First-principles data

EuPb3 (Pm-3m, cubic) was studied in PBEsol, where its ρa(300 K) equals 19 uOhm cm and its resistivity parallel to c at 300 K equals 21 uOhm cm.

YRhSi (Pnma, orthorhombic) was studied in r2SCAN, where its ρa(300 K) equals 78 uOhm cm, its electrical resistivity along the b axis at 300 K equals 36 uOhm cm and its resistivity parallel to c at 300 K equals 57 uOhm cm.

Within PBEsol, Fe7Al (I4/mmm) is found to have a ρa(300 K) of 41 uOhm cm and a resistivity parallel to c at 300 K of 72 uOhm cm.

Within PBEsol+SOC, Sc4SbTe3 (I4/mmm, tetragonal) is found to have a ρa(300 K) of 33 uOhm cm and a resistivity parallel to c at 300 K of 53 uOhm cm.

Within r2SCAN, C49 TiSi2 (Cmcm, orthorhombic) is found to have a ρa(300 K) of 14 uOhm cm, an electrical resistivity along the b axis at 300 K of 37 uOhm cm and a resistivity parallel to c at 300 K of 13 uOhm cm. Experimentally, it has a resistivity of 60 μΩ cm (C49) and a resistivity of 123 μΩ cm (C49).

Sr3Pd7B2 (R-3m, rhombohedral) was studied in r2SCAN, where its ρa(300 K) equals 34 uOhm cm and its resistivity parallel to c at 300 K equals 13 uOhm cm.

ordered Ta0.8Nb0.2 (I4/m, tetragonal) was studied in r2SCAN, where its ρa(300 K) equals 21 uOhm cm and its resistivity parallel to c at 300 K equals 17 uOhm cm.

Within r2SCAN, Sc2MgIr4In (P4/mmm) is found to have a ρa(300 K) of 5.6 uOhm cm and a resistivity parallel to c at 300 K of 5.8 uOhm cm.

ErIr3B2 (P6/mmm, hexagonal) was studied in r2SCAN, where its ρa(300 K) equals 84 uOhm cm and its resistivity parallel to c at 300 K equals 30 uOhm cm.

Within r2SCAN, Zr4Sb2AsP (P-3m1, trigonal) is found to have a ρa(300 K) of 32 uOhm cm and a resistivity parallel to c at 300 K of 48 uOhm cm.

SmRhGe (Pnma) was studied in r2SCAN, where its ρa(300 K) equals 92 uOhm cm, its electrical resistivity along the b axis at 300 K equals 57 uOhm cm and its resistivity parallel to c at 300 K equals 82 uOhm cm.

Within r2SCAN, V2CP MAX phase is found to have a ρa(300 K) of 22 uOhm cm and a resistivity parallel to c at 300 K of 15 uOhm cm.

Within r2SCAN, YIr2Si2 (I4/mmm) is found to have a ρa(300 K) of 25 uOhm cm and a resistivity parallel to c at 300 K of 11 uOhm cm.

Within PBEsol, Pd20Te7 (R-3, rhombohedral) is found to have a ρa(300 K) of 92 uOhm cm and a resistivity parallel to c at 300 K of 110 uOhm cm.

Within r2SCAN, Zr5Ir3 (P63/mcm, hexagonal) is found to have a ρa(300 K) of 210 uOhm cm and a resistivity parallel to c at 300 K of 62 uOhm cm.

Within r2SCAN, SrCu2Si2 (I4/mmm, tetragonal) is found to have a ρa(300 K) of 12 uOhm cm and a resistivity parallel to c at 300 K of 7.8 uOhm cm.

ordered Mg0.75Zn0.25Zr3 (P4/mmm, tetragonal) was studied in r2SCAN, where its ρa(300 K) equals 110 uOhm cm and its resistivity parallel to c at 300 K equals 120 uOhm cm.

Sc4NbRu5 (P4/mmm, tetragonal) was studied in r2SCAN, where its ρa(300 K) equals 6.2 uOhm cm and its resistivity parallel to c at 300 K equals 9.3 uOhm cm.

AlB2 (P6/mmm) was studied in r2SCAN, where its ρa(300 K) equals 4.2 uOhm cm and its resistivity parallel to c at 300 K equals 3.5 uOhm cm.

Within PBEsol+SOC, Hf2PSe2 (R-3m, rhombohedral) is found to have a ρa(300 K) of 28 uOhm cm and a resistivity parallel to c at 300 K of 170 uOhm cm.

MgRh6As4 (P-6m2) was studied in r2SCAN, where its ρa(300 K) equals 79 uOhm cm and its resistivity parallel to c at 300 K equals 76 uOhm cm.

Within r2SCAN, LaPtGe (I41md) is found to have a ρa(300 K) of 120 uOhm cm and a resistivity parallel to c at 300 K of 130 uOhm cm.

HoPtAs (P63/mmc) was studied in r2SCAN, where its ρa(300 K) equals 49 uOhm cm and its resistivity parallel to c at 300 K equals 38 uOhm cm.

ordered Sc5Ge1.5Si1.5 (P-62m, hexagonal) was studied in r2SCAN, where its ρa(300 K) equals 84 uOhm cm and its resistivity parallel to c at 300 K equals 120 uOhm cm.

Within r2SCAN, D019 WIr3 (P63/mmc, hexagonal) is found to have a ρa(300 K) of 19 uOhm cm and a resistivity parallel to c at 300 K of 16 uOhm cm.

NiIr8 (I4/mmm, tetragonal) was studied in PBEsol+SOC, where its ρa(300 K) equals 19 uOhm cm and its resistivity parallel to c at 300 K equals 18 uOhm cm.

Ba2PdPtIn4 (Amm2, orthorhombic) was studied in PBEsol+SOC, where its ρa(300 K) equals 29 uOhm cm, its electrical resistivity along the b axis at 300 K equals 30 uOhm cm and its resistivity parallel to c at 300 K equals 28 uOhm cm.

BaNi2Si (Pmmn) was studied in r2SCAN, where its ρa(300 K) equals 14 uOhm cm, its electrical resistivity along the b axis at 300 K equals 11 uOhm cm and its resistivity parallel to c at 300 K equals 150 uOhm cm.

Within r2SCAN, Mg3Pd (P63cm, hexagonal) is found to have a ρa(300 K) of 13 uOhm cm and a resistivity parallel to c at 300 K of 13 uOhm cm.

Fe6Ga2B (P-62m, hexagonal) was studied in PBEsol, where its ρa(300 K) equals 26 uOhm cm and its resistivity parallel to c at 300 K equals 15 uOhm cm.

LuFe4Al8 (I4/mmm, tetragonal) was studied in PBEsol, where its ρa(300 K) equals 18 uOhm cm and its resistivity parallel to c at 300 K equals 34 uOhm cm.

MnFeB2 (Amm2) was studied in PBEsol, where its ρa(300 K) equals 15 uOhm cm, its electrical resistivity along the b axis at 300 K equals 28 uOhm cm and its resistivity parallel to c at 300 K equals 28 uOhm cm.